We ran PBE0 on ZnMgSi₂O₆ (I222) (remark: doubtful: it includes the strain energy of another functional's geometry) and found that its mixing enthalpy with respect to Ibam ZnSiO₃ and Ibam MgSiO₃ is -3.813 meV per atom.